tetragonal Nb2NiRh in P4/mmm; DFT-r2SCAN; unscreened Drude plasma frequency ħω_p 6.54 eV; lowest of the three principal unscreened plasma energies 6.46 eV; energy of the lowest plasmon mode 13.47 eV; −ε_1/ε_2 at 633 nm 0.39; solar absorptivity of the opaque material 32 %; daylight transmission at 10 nm thickness 17 %
rhombohedral SrIr3Si7 in R-3c; DFT-r2SCAN; unscreened Drude plasma frequency ħω_p 2.21 eV; lowest of the three principal unscreened plasma energies 2.03 eV; energy of the lowest plasmon mode 18.42 eV; solar absorptivity of the opaque material 57 %; daylight transmission at 10 nm thickness 29 %; width of the energy range where the principal components of Re ε differ in sign 0.00 eV
tetragonal Sr2Pd4ZnSn3 in P-4m2; DFT-r2SCAN; unscreened Drude plasma frequency ħω_p 4.68 eV; lowest of the three principal unscreened plasma energies 3.80 eV; energy of the lowest plasmon mode 11.33 eV; −ε_1/ε_2 at 633 nm 0.86; solar absorptivity of the opaque material 33 %; daylight transmission at 10 nm thickness 41 %
orthorhombic La2AgSe in Cmcm; r2SCAN+rVV10; unscreened Drude plasma frequency ħω_p 2.91 eV; lowest of the three principal unscreened plasma energies 1.55 eV; energy of the lowest plasmon mode 11.19 eV; −ε_1/ε_2 at 633 nm 0.34; solar absorptivity of the opaque material 47 %; daylight transmission at 10 nm thickness 53 %
orthorhombic RhGa3 in Cmcm; DFT-r2SCAN; unscreened Drude plasma frequency ħω_p 4.40 eV; lowest of the three principal unscreened plasma energies 3.69 eV; energy of the lowest plasmon mode 15.41 eV; solar absorptivity of the opaque material 45 %; daylight transmission at 10 nm thickness 21 %; width of the energy range where the principal components of Re ε differ in sign 0.00 eV
hexagonal Hf4GaC2S in P-6m2; DFT-r2SCAN; unscreened Drude plasma frequency ħω_p 3.42 eV; lowest of the three principal unscreened plasma energies 2.20 eV; energy of the lowest plasmon mode 20.40 eV; solar absorptivity of the opaque material 48 %; daylight transmission at 10 nm thickness 32 %; width of the energy range where the principal components of Re ε differ in sign 0.00 eV
orthorhombic ZrTa5 in Cmmm; DFT-r2SCAN; unscreened Drude plasma frequency ħω_p 6.75 eV; lowest of the three principal unscreened plasma energies 6.13 eV; energy of the lowest plasmon mode 20.68 eV; −ε_1/ε_2 at 633 nm 0.99; solar absorptivity of the opaque material 31 %; daylight transmission at 10 nm thickness 48 %
hexagonal Ca2Zn6Ge3 in P-62m; DFT-r2SCAN; unscreened Drude plasma frequency ħω_p 3.09 eV; lowest of the three principal unscreened plasma energies 2.19 eV; energy of the lowest plasmon mode 13.53 eV; onset of interband transitions 0.37 eV; solar absorptivity of the opaque material 49 %; daylight transmission at 10 nm thickness 17 %
hexagonal SrRh6B4 in P6/mmm; DFT-r2SCAN; unscreened Drude plasma frequency ħω_p 4.55 eV; lowest of the three principal unscreened plasma energies 3.62 eV; energy of the lowest plasmon mode 6.25 eV; −ε_1/ε_2 at 633 nm 0.16; solar absorptivity of the opaque material 46 %; daylight transmission at 10 nm thickness 33 %
Co2C in Pnnm; DFT-r2SCAN; unscreened Drude plasma frequency ħω_p 2.32 eV; lowest of the three principal unscreened plasma energies 1.96 eV; energy of the lowest plasmon mode 13.06 eV; solar absorptivity of the opaque material 45 %; daylight transmission at 10 nm thickness 23 %; width of the energy range where the principal components of Re ε differ in sign 0.00 eV
monoclinic Nb2PtSe4S2 in C2/m; r2SCAN+rVV10; unscreened Drude plasma frequency ħω_p 2.15 eV; lowest of the three principal unscreened plasma energies 0.36 eV; energy of the lowest plasmon mode 20.78 eV; solar absorptivity of the opaque material 64 %; daylight transmission at 10 nm thickness 40 %; width of the energy range where the principal components of Re ε differ in sign 0.53 eV
cubic CrMnIrSi in F-43m; DFT-r2SCAN; unscreened Drude plasma frequency ħω_p 1.69 eV; energy of the lowest plasmon mode 20.15 eV; solar absorptivity of the opaque material 50 %; daylight transmission at 10 nm thickness 21 %; ⟨ε_2^inter⟩ (800–2500 nm) 16
Ca2Ge2Si in C2/m; DFT-r2SCAN; unscreened Drude plasma frequency ħω_p 2.11 eV; lowest of the three principal unscreened plasma energies 1.66 eV; energy of the lowest plasmon mode 14.01 eV; solar absorptivity of the opaque material 54 %; daylight transmission at 10 nm thickness 33 %; width of the energy range where the principal components of Re ε differ in sign 0.00 eV
tetragonal Sc2ZrAgO in P4/mmm; DFT-r2SCAN; unscreened Drude plasma frequency ħω_p 3.18 eV; lowest of the three principal unscreened plasma energies 2.56 eV; energy of the lowest plasmon mode 13.77 eV; solar absorptivity of the opaque material 47 %; daylight transmission at 10 nm thickness 25 %; width of the energy range where the principal components of Re ε differ in sign 0.00 eV
tetragonal La2MnAgC in P4/mmm; DFT-r2SCAN; unscreened Drude plasma frequency ħω_p 2.78 eV; lowest of the three principal unscreened plasma energies 2.19 eV; energy of the lowest plasmon mode 10.98 eV; solar absorptivity of the opaque material 49 %; daylight transmission at 10 nm thickness 32 %; width of the energy range where the principal components of Re ε differ in sign 0.00 eV
Sc2FePdC in P4/mmm; DFT-r2SCAN; unscreened Drude plasma frequency ħω_p 3.73 eV; lowest of the three principal unscreened plasma energies 3.38 eV; energy of the lowest plasmon mode 8.74 eV; solar absorptivity of the opaque material 47 %; daylight transmission at 10 nm thickness 32 %; width of the energy range where the principal components of Re ε differ in sign 0.00 eV
monoclinic Y6PdTe5 in C2/m; r2SCAN+rVV10; unscreened Drude plasma frequency ħω_p 1.55 eV; lowest of the three principal unscreened plasma energies 1.43 eV; energy of the lowest plasmon mode 15.46 eV; solar absorptivity of the opaque material 61 %; daylight transmission at 10 nm thickness 60 %; width of the energy range where the principal components of Re ε differ in sign 0.00 eV
tetragonal Sc6NiRh in I4/mmm; DFT-r2SCAN; unscreened Drude plasma frequency ħω_p 3.17 eV; lowest of the three principal unscreened plasma energies 2.43 eV; energy of the lowest plasmon mode 12.67 eV; −ε_1/ε_2 at 633 nm 0.12; solar absorptivity of the opaque material 46 %; daylight transmission at 10 nm thickness 38 %
hexagonal CaCu2In3 in P6/mmm; DFT-r2SCAN; unscreened Drude plasma frequency ħω_p 5.90 eV; lowest of the three principal unscreened plasma energies 5.84 eV; energy of the lowest plasmon mode 11.71 eV; −ε_1/ε_2 at 633 nm 0.44; solar absorptivity of the opaque material 32 %; daylight transmission at 10 nm thickness 24 %
tetragonal Sr2Pt4InBi3 in P-4m2; r2SCAN+rVV10; unscreened Drude plasma frequency ħω_p 4.13 eV; lowest of the three principal unscreened plasma energies 2.62 eV; energy of the lowest plasmon mode 11.55 eV; −ε_1/ε_2 at 633 nm 0.30; solar absorptivity of the opaque material 43 %; daylight transmission at 10 nm thickness 35 %
tetragonal Ca2MgSn8 in P4/mmm; DFT-r2SCAN; unscreened Drude plasma frequency ħω_p 5.94 eV; lowest of the three principal unscreened plasma energies 5.47 eV; energy of the lowest plasmon mode 13.04 eV; −ε_1/ε_2 at 633 nm 1.2; solar absorptivity of the opaque material 20 %; daylight transmission at 10 nm thickness 19 %
orthorhombic Y2PdSn4 in Amm2; DFT-r2SCAN; unscreened Drude plasma frequency ħω_p 3.79 eV; lowest of the three principal unscreened plasma energies 2.51 eV; energy of the lowest plasmon mode 13.33 eV; solar absorptivity of the opaque material 44 %; daylight transmission at 10 nm thickness 21 %; width of the energy range where the principal components of Re ε differ in sign 0.00 eV
cubic BaMg3Pt in Pm-3m; DFT-r2SCAN; unscreened Drude plasma frequency ħω_p 3.39 eV; energy of the lowest plasmon mode 9.60 eV; solar absorptivity of the opaque material 52 %; daylight transmission at 10 nm thickness 28 %; ⟨ε_2^inter⟩ (800–2500 nm) 10
orthorhombic NbIrGe in Pnma; DFT-r2SCAN; unscreened Drude plasma frequency ħω_p 1.82 eV; lowest of the three principal unscreened plasma energies 1.54 eV; energy of the lowest plasmon mode 22.43 eV; solar absorptivity of the opaque material 44 %; daylight transmission at 10 nm thickness 17 %; width of the energy range where the principal components of Re ε differ in sign 0.00 eV